DFT results

PtTi (Pm-3m), on the lattice of NiTi / PBE (remark: without LO-TO splitting) / highest zone-center phonon 233 cm⁻¹
ordered Ge0.75Si0.25 (P63mc, hexagonal) / GW (G0W0 from PBE) (remark: doubtful: the step to a band edge, which was taken from another method's bands, may not hold here) / calculated band gap 0.63 eV
ordered Mg0.5Zn0.5O (P3m1, trigonal), +3% uniaxial strain along [0001] / PET-MAD-S 1.6 (machine-learned potential) / energy relative to the unstrained cell 4.163 meV/atom / uniaxial stress, positive in tension 3.961 GPa
tetragonal WO3 (P4/ncc, tetragonal), -3% biaxial strain in the (100) plane / PBE (remark: doubtful) / electron effective mass 0.28 electron masses; vs measured: unstrained WO3 (P21/c): electron mass 0.9 m_e (298 K, approximate value)